Calculated properties

Within HSE06+SOC, electrons in AuLa2As2O (C2/m) is found to have a thermopower at 600 K for a doping level of 1e+18 cm⁻³ of -104 μV K⁻¹, a thermopower at 600 K for a doping level of 1e+19 cm⁻³ of -305 μV K⁻¹, a thermopower at 600 K for a doping level of 1e+20 cm⁻³ of -189 μV K⁻¹ and a thermopower at 600 K for a doping level of 1e+21 cm⁻³ of -62 μV K⁻¹.